Calculated properties

Compound, Case, Method, Remark, Result
SiHCl3 on a Ge(100)-(2×1) slab whose dimer atoms each carry one H, "coverage 0.78 per nm², intact", r2SCAN+rVV10, not checked against measurements, adsorption energy (negative if bound) -0.32 eV
Al(CH3CH(CH2)CH3)2I adsorbed on Al-terminated Al3Ta(110), -, rev-vdW-DF2, "this method missed its lab check; some starts fell apart, so it may be short-lived", "adsorption energy (negative if bound) -1.70 eV; formation energy (against Al(s), CH4(g), HI(g) and H2(g)) 2.40 eV"
MoO3* on Mo(111), -, r2SCAN+rVV10//rev-vdW-DF2, the same calculation in rev-vdW-DF2 missed its lab check, "adsorption energy (negative if bound) -8.36 eV; formation energy (against Mo(s), H2O(g) and H2(g)) -4.85 eV"
CH3OH adsorbed on Ni-terminated δ-Ni2Si(100) (axes b < a < c), -, RPBE//rev-vdW-DF2, the same calculation in rev-vdW-DF2 missed its lab check, "adsorption energy (negative if bound) -0.33 eV; formation energy (against CH4(g), H2O(g) and H2(g)) 0.96 eV"
NiCp2 adsorbed on α-cristobalite SiO2(101) with 2.4 OSiMe3 and 2.4 OH per nm², "coverage 0.61 per nm², intact", r2SCAN+rVV10, "not checked against measurements; one of several forms of this termination; at best metastable, as a reacted form is lower in r2SCAN+rVV10", adsorption energy (negative if bound) -0.46 eV
H2 bound to the silicon-terminated (10-11) face of hexagonal-phase MoSi2, -, r2SCAN+rVV10//rev-vdW-DF2, the same calculation in rev-vdW-DF2 missed its lab check, adsorption energy (negative if bound) -0.05 eV
"AlCl3 on mixed F/NH-terminated β-Si3N4(0001), 6.0 F and 6.0 NH per nm²", "coverage 0.67 per nm², intact", RPBE-D3//r2SCAN+rVV10, "not checked against measurements; counts from the monomer, though the vapour can be largely dimers", adsorption energy (negative if bound) -0.86 eV
adsorbed CO2 on ε-TaN(10-11) (N termination), -, r2SCAN+rVV10//rev-vdW-DF2, the same calculation in rev-vdW-DF2 missed its lab check, "adsorption energy (negative if bound) -2.90 eV; formation energy (against H2O(g), CH4(g) and H2(g)) -0.58 eV"